DFT results

Br2 Cd1 Hg1 (R-3m) by r2SCAN+rVV10 -> me* 0.28 m_0
Ag1 Ca1 La1 S3 (Cmcm) by r2SCAN meta-GGA -> me* 1.20 m_0
Cd1 Cs1 Dy1 Te3 (Cmcm) by r2SCAN+rVV10 -> me* 0.54 m_0
K2 Pa1 S6 U1 (P4/mmm) by r2SCAN+rVV10 -> me* 4.40 m_0
CsRbS2 (Pnma) by r2SCAN+rVV10 -> me* 0.67 m_0
C₂₀H₁₈Fe₃N₄O₁₈ (P-1) by r2SCAN+rVV10 -> me* 7.40 m_0
Fe7 O12 Zn2 (I4₁/amd) by r2SCAN+U -> me* 1.50 m_0
O6 Pd1 V2 (C2/m) by r2SCAN meta-GGA -> me* 1.60 m_0
NaTl2SbO6 (R3) by r2SCAN meta-GGA -> me* 0.25 m_0
Br7 Cs3 Mn1 (P4/mbm) by r2SCAN+U+rVV10 -> me* 4.20 m_0
Ag1 Bi1 O1 S1 (P4/nmm) by r2SCAN meta-GGA -> me* 0.29 m_0
AlCr2VO6 (R3) by r2SCAN+U -> me* 13.00 m_0
Ba2NiRhO6 (Fm-3m) by r2SCAN+U -> me* 5.00 m_0
LiInSi (F-43m) by r2SCAN meta-GGA -> me* 0.31 m_0
Al2 Ca1 Ge1 O6 (C2/c) by r2SCAN meta-GGA -> me* 0.48 m_0
NdSI (R-3m) by r2SCAN+rVV10 -> me* 1.30 m_0
C₁₀H₁₇ON (P1) by r2SCAN+rVV10 -> me* 2.90 m_0
O8 Sr4 Ta1 V1 (Cmmm) by r2SCAN+U -> me* 3.00 m_0
Eu2SiO4 (P21/c) by r2SCAN meta-GGA -> me* 0.49 m_0
Sb1 Si1 Te3 (R-3) by r2SCAN+rVV10 -> me* 0.16 m_0
Cl1 Lu1 O4 Sb2 (P4/mmm) by r2SCAN meta-GGA -> me* 0.29 m_0
C₁₈H₁₀Br₂N₂O₄ (P2₁/c) by r2SCAN+rVV10 -> me* 6.70 m_0
Na2HTeSO5F3 (P21/c) by r2SCAN meta-GGA -> me* 2.20 m_0
Br8 Li2 Pu1 Sn1 (P-1) by r2SCAN+rVV10 -> me* 25.00 m_0
F2 La2 O1 Se1 (R-3m) by r2SCAN meta-GGA -> me* 1.70 m_0
Mn1 Se4 Ti1 V1 (Cm) by r2SCAN meta-GGA -> me* 1.30 m_0
C6H8N6O4 (P-1) by r2SCAN+rVV10 -> me* 5.60 m_0
Na2TlYF8 (Pmmm) by r2SCAN meta-GGA -> me* 0.94 m_0
C15H11ClO (P-1) by r2SCAN+rVV10 -> me* 5.20 m_0
F2 H6 N2 Pb1 (C2/m) by r2SCAN+rVV10 -> me* 0.71 m_0
Cl5 K1 Np1 (C2/c) by r2SCAN+rVV10 -> me* 50.00 m_0
Ba2 Mg12 Sn7 (P-3) by r2SCAN meta-GGA -> me* 0.51 m_0